Simulation summary

When a (110)-oriented surface of niobium mononitride (#109) (5.1 Å thick) is calculated with TPSS, the conduction band minimum below the vacuum level is 2.67 eV.
When a (010)-oriented surface of Cd2 Mg1 Se1 Te2 (#8) (6.7 Å thick) is calculated with HSE06@PBE, the conduction band minimum below the vacuum level is 3.47 eV.
We ran PBEsol on the (010) surface of Si2P2O (Cmc21) (12.7 Å film) and found that its conduction band minimum below the vacuum level is 4.27 eV.
We ran PBEsol on the (010) surface of GeSi7 (Cmm2) (19.0 Å film, hydrogen-capped) and found that its conduction band minimum below the vacuum level is 4.02 eV.
We ran MS2 on an ultrathin sheet of P1 Sb1 Se6 Sr2 and found that its conduction band minimum below the vacuum level is 4.16 eV.
We ran PBE+D3(BJ) on an ultrathin sheet of bismuth trisulfide (#166) (1-layer slab) and found that its conduction band minimum below the vacuum level is 5.27 eV.
When the (11-20) surface of SrBiSbO6 (P312) (5.4 Å film) is calculated with PBE+D3(BJ), the conduction band minimum below the vacuum level is 5.11 eV.
When a (010)-oriented surface of Ge2 N4 Si1 (#11) (7.6 Å thick) is calculated with PBE, the conduction band minimum below the vacuum level is 4.93 eV.
We ran HSEsol on the (11-20) surface of Mg3ZnO4 (R-3m) (4.5 Å film) and found that its conduction band minimum below the vacuum level is 3.05 eV.
When a (112̄0)-oriented film of cadmium zinc oxide CdZnO₂ (thickness ≈ 8 Å, indices referred to the ordered cell, Hg substituted for the outermost Cd) is calculated with PBEsol, the conduction band minimum below the vacuum level is 5.08 eV.
When a (001)-oriented film of strontium sulphide (approx. thickness 9 Å, Pb instead of the outermost Sr) is calculated with r²SCAN, the conduction band minimum below the vacuum level is 3.18 eV.
When a (110)-oriented surface of zinc-blende SiGe (9.8 Å film with H-terminated surfaces) is calculated with PBE, the conduction band minimum below the vacuum level is 3.31 eV.
We ran PBEsol on a (010)-oriented surface of indium gallium aluminum phosphide InGaAl₂P₄ (#8) (7.9 Å thick) and found that its conduction band minimum below the vacuum level is 4.26 eV.
When the (11-20) surface of K4PtPd (R-3m) (10.7 Å film) is calculated with PBEsol, the conduction band minimum below the vacuum level is 2.07 eV.
When the (11-20) surface of InGa2AlSb4 (R3m) (11.0 Å film) is calculated with r²SCAN+rVV10, the conduction band minimum below the vacuum level is 4.05 eV.
When an ultrathin sheet of indium gallium sulfide InGaS₂ (#160) (thickness of 2 layers) is calculated with r²SCAN+rVV10 (remark: doubtful), the conduction band minimum below the vacuum level is 4.12 eV.
When the (11-20) surface of InAlP2 (P3m1) (8.0 Å film) is calculated with PBE, the conduction band minimum below the vacuum level is 3.82 eV.
We ran LDA on a (112̄0)-oriented surface of C1 In2 Te1 (#160) (5.9 Å thick) and found that its conduction band minimum below the vacuum level is 4.59 eV.
We ran r²SCAN on a (001) film of RbF (about 11 Å thick, with K for the outermost Rb) and found that its conduction band minimum below the vacuum level is 0.35 eV.
We ran optB88-vdW on the (11-20) surface of SnGe2Se2Te (P3m1) (8.3 Å film) and found that its conduction band minimum below the vacuum level is 4.25 eV.
We ran PBEsol on a (001)-oriented surface of lithium silver fluoride LiAgF₄ (#14) (4.0 Å thick) and found that its conduction band minimum below the vacuum level is 6.51 eV.
When a (010)-oriented surface of rubidium yttrium cadmium arsenide RbYCdAs₂ (#36) (7.5 Å thick) is calculated with PBEsol, the conduction band minimum below the vacuum level is 2.94 eV.
We ran PBE on the (010) surface of In2Te2S (Cm) (4.3 Å film) and found that its conduction band minimum below the vacuum level is 3.78 eV.
When a (110)-oriented film of lead(II) selenide (approx. thickness 13 Å, Ge instead of the outermost Pb) is calculated with rev-vdW-DF2, the conduction band minimum below the vacuum level is 4.94 eV.
When a (112̄0)-oriented surface of As1 Ga2 P1 (#156) (3.9 Å thick) is calculated with HSE06@PBE, the conduction band minimum below the vacuum level is 3.50 eV.
We ran MS2 on a (010)-oriented surface of Ge1 O4 Si1 (#65) (9.2 Å thick) and found that its conduction band minimum below the vacuum level is 5.41 eV.
We ran HSE06@PBE on a (101)-oriented surface of stishovite (silicon dioxide) (6.8 Å thick) and found that its conduction band minimum below the vacuum level is 2.10 eV. Experiment gives SiO2 (phase not stated) an electron affinity of 0.9 eV.
When an ultrathin sheet of Bi1 Br1 In1 P1 (with +2% equibiaxial strain applied in the sheet plane) is calculated with PBEsol (remark: doubtful), the conduction band minimum below the vacuum level is 4.83 eV.
When the (10-11) surface of CaAl2Si2-type BaCd2As2 (P-3m1) (10.6 Å film) is calculated with PBE, the conduction band minimum below the vacuum level is 3.15 eV.
When a (001)-oriented surface of hafnium oxysulfide (#198) (8.4 Å thick) is calculated with PBEsol, the conduction band minimum below the vacuum level is 3.00 eV.
When an ultrathin sheet of Mo3 Se4 Te2 is calculated with HSEsol, the conduction band minimum below the vacuum level is 3.60 eV.
We ran rev-vdW-DF2 on an ultrathin sheet of chromium(III) oxide chloride (#59) (thickness of 2 layers) and found that its conduction band minimum below the vacuum level is 5.17 eV.